First-principles data

[LAK on r²SCAN geometries] amorphous In-Zn-O with In:Zn = 1:1, In atom (bonded to 5 O at 2.09 to 2.32 Å), defect-free, quenched sample 5 (remark: such values missed their lab check, which had only other elements; a learned potential made the glass): ¹¹⁵In C_Q = -202 MHz